At the RPBE level, 4-atom Sb cluster on the Co(0001) surface (lowest heaped or upright form) shows a d_min(Sb-Sb) in the cluster of 2.94 Å, a d_min to surface Co of 2.51 Å, a cluster net charge from Bader analysis of 0.23 e, a sum of the Hirshfeld spin moments of the cluster atoms of 0.1 μB and a metal–support adhesion energy of the whole cluster, with the free cluster held in its adsorbed shape (positive if bound) of 3.83 eV.